Computed values

I-42d ZnSiAs2(110) on Pnma GdGaO3(100); r²SCAN+rVV10; work of separation: 1.51 J/m²; shortest distance across: 1.72 Å; interface dipole: 1.41 eV